Calculated properties

According to r2SCAN+rVV10, LiRhZr2S6 in R-3 has a mean atomic volume of 20.1 Å^3/atom. At the DFT-r2SCAN level, CsReON2 in Pbcm shows a mean atomic volume of 20.9 Å^3/atom.